Compound	System	Theory	Remark	Absolute electrostatic potential energy difference between the vacuum regions on either side of the slab [eV]
free-standing (111) slab of monoclinic (P21/c) Hf0.5Zr0.5O2 with 5 cation layers	Hf and Zr in alternate planes, with 5 H2O taken up on each face per 49 Å² cell	r2SCAN on r2SCAN+rVV10 geometries	not checked against measurements; some molecules are loosely bound and turn easily; sensitive to the arrangement of H	0.09
isolated slab with 8 metal-atom layers built from bulk non-polar Pbcn ZrO2 in the (011) orientation	indexed on a 5.0 × 5.6 × 5.2 Å cell, with 3 H2O taken up on each face per 38 Å² cell	LDA on r2SCAN+rVV10 geometries	not checked against measurements; the Pbcn crystal isn't quite a minimum; sensitive to the arrangement of H	0.50
6-cation-layer rutile (P42/mnm) SnO2(101) slab in vacuum	with 1 × (O replaced by NH) on each face per 27 Å² cell	PBEsol on r2SCAN+rVV10 geometries	not checked against measurements; sensitive to the arrangement of H	0.01
a free-standing (100) film of 8 cation layers cut from tetragonal (P42/nmc) HfO2	indexed on a 3.6 × 3.6 × 5.2 Å cell, with 1 HCl taken up on each face per 37 Å² cell	r2SCAN+rVV10	not checked against measurements; sensitive to the arrangement of H	0.00
a free-standing (11-20) film of 10 cation layers cut from wurtzite (P63mc) GaN	with 3 H2O taken up on each face per 29 Å² cell	LDA on r2SCAN+rVV10 geometries	not checked against measurements; some molecules are loosely bound and turn easily; sensitive to the arrangement of H	0.13
4-cation-layer rutile (P42/mnm) TiO2(110) slab in vacuum	2×1 cell, with 2 H2O taken up on each face per 38 Å² cell	PBEsol on r2SCAN+rVV10 geometries	not checked against measurements; sensitive to the arrangement of H	0.00